{"formula": "cubic La2Rh2O7", "sg": "Fd-3m", "xc": "r²SCAN", "absorption of a small sphere in water (400 to 700 nm) [μm²/μm³]": 7.2, "absorption of a small sphere in water (700 to 1350 nm) [μm²/μm³]": 7.0}
{"formula": "triclinic Ir4PdB4", "sg": "P-1", "xc": "r²SCAN", "absorption of a small sphere in water (400 to 700 nm) [μm²/μm³]": 14, "absorption of a small sphere in water (700 to 1350 nm) [μm²/μm³]": 6.0}
{"formula": "tetragonal Ni7InGe2", "sg": "I4/mmm", "xc": "r²SCAN", "absorption of a small sphere in water (400 to 700 nm) [μm²/μm³]": 21, "absorption of a small sphere in water (700 to 1350 nm) [μm²/μm³]": 4.5}
{"formula": "WNiSi", "sg": "Pnma", "xc": "r²SCAN", "absorption of a small sphere in water (400 to 700 nm) [μm²/μm³]": 12, "absorption of a small sphere in water (700 to 1350 nm) [μm²/μm³]": 5.2}
{"formula": "monoclinic Pd8Zn2In", "sg": "C2/m", "xc": "r²SCAN", "absorption of a small sphere in water (400 to 700 nm) [μm²/μm³]": 19, "absorption of a small sphere in water (700 to 1350 nm) [μm²/μm³]": 4.4}
{"formula": "Ca2Ni3Ge2", "sg": "Pmma", "xc": "r²SCAN", "absorption of a small sphere in water (400 to 700 nm) [μm²/μm³]": 25, "absorption of a small sphere in water (700 to 1350 nm) [μm²/μm³]": 5.3}
{"formula": "tetragonal Ca2IrC", "sg": "P4/mmm", "xc": "r²SCAN", "absorption of a small sphere in water (400 to 700 nm) [μm²/μm³]": 22, "absorption of a small sphere in water (700 to 1350 nm) [μm²/μm³]": 11}
{"formula": "orthorhombic Ca2Pt9Al16", "sg": "Immm", "xc": "r²SCAN", "absorption of a small sphere in water (400 to 700 nm) [μm²/μm³]": 21, "absorption of a small sphere in water (700 to 1350 nm) [μm²/μm³]": 4.8}